formula  space group  case  method  result  measured
C1 Ga1 N1 Si1  P3m1, #156  -  HSE06  calculated least direct gap 4.12 eV; calculated band gap with spin-orbit coupling 4.11 eV; density 4.79 g/cm³; energy above competing phases 100 meV/atom  -
Ga1 P1  -  -  HSE06+D3  calculated least direct gap 3.03 eV; calculated band gap with spin-orbit coupling 2.18 eV; density 4.23 g/cm³; energy above competing phases -406 meV/atom  smallest direct gap = 2.9 eV (300 K), band gap = 2.35 eV (sphalerite, 298 K), density = 4130 kg/m³ (cubic -43m)
Ga4 Ge6 Os8 Sn3  C2/c, #15  -  HSE06  calculated least direct gap 0.92 eV  -
Hg5 O14 S4  C2, #5  -  HSE06  calculated least direct gap 3.49 eV; calculated band gap with spin-orbit coupling 3.42 eV  -
ScAlO3  Pbcn  -  r2SCAN  calculated least direct gap 5.15 eV  -
B1 Rh1  F-43m, #216  -  HSE06+D3  calculated least direct gap 0.75 eV; calculated band gap with spin-orbit coupling 0.54 eV; density 7.94 g/cm³; energy above competing phases 538 meV/atom  -
F9 O6 Y7  P2/c, #13  ISPIN = 1  r2SCAN  calculated least direct gap 5.51 eV  -
cubic perovskite CaTiO3  -  -  r2SCAN  calculated least direct gap 2.80 eV  CaTiO3 (orthorhombic perovskite, Pnma): smallest direct gap = 3.5 eV (Gamma-Gamma, approximate)